Simulation summary

- 1T-HfSe2 in P-3m1, sheet, 4 layers: PBE+D3(BJ) calculated VBM–CBM gap 0.34 eV [expt.: bulk HfSe2 (CdI2 type, P-3m1): band gap 1.13 eV (indirect, optical absorption)]
- HfSSe in P3m1, Bi dopant on a Se site, doped with 11.1% bismuth: PBE+D3(BJ) lattice constant a 3.642 Å, cell parameter along the c axis 6.035 Å, mean distance between the dopant and its 3 nearest neighbours 3.025 Å, relative variation of the volume per atom 1.083 %
- In5GaP4As2 in P1: DFT (PBEsol) lattice constant a 4.158 Å, lattice parameter b 7.197 Å, cell parameter along the c axis 10.98 Å
- YInGa2O6 in R3: HSE06@PBE calculated VBM–CBM gap 3.98 eV